Computed values

the reaction Pt(CH3)2(cod)(g) + 10 O2(g) → Pt(s) + 10 CO2(g) + 9 H2(g) (cod: 1,5-cyclooctadiene) was studied in RPBE//rev-vdW-DF2 (remark: this method missed its lab check, putting depositions too far uphill), where its ΔE_el for the reaction equals -38.28 eV, its reaction Gibbs energy at 200 °C with all gaseous species at partial pressures of 1 bar equals -44.10 eV, its reaction Gibbs energy at 300 °C with all gaseous species at partial pressures of 1 bar equals -45.03 eV and its reaction Gibbs energy at 400 °C with all gaseous species at partial pressures of 1 bar equals -45.98 eV.
NH4⁺-assisted cleavage by F⁻ of the Ge–Si bond in a Ge(OH)3-SiH3 cluster representing SiGe in water (1 M pre-complexed etchant, +3 explicit H2O, associative route) was studied in LC-ωPBE-D3(BJ)/SMD//B3LYP-D4 (remark: this method missed its lab check), where its ΔG(separated reactants → reactant complex) at 25 °C equals 17.2 kJ/mol, its Gibbs free energy change at 25 °C from the separated reactants to transition state 1 (Ge-F bond-forming step) equals 31.0 kJ/mol, its G_rel of the intermediate (adduct, 25 °C, separated reactants as reference) equals 28.6 kJ/mol, its ΔG(TS2, Ge–Si cleavage + H transfer) vs. separated reactants at 25 °C equals 165.1 kJ/mol and its product-complex free energy at 25 °C, referenced to the free reactants equals 4.3 kJ/mol.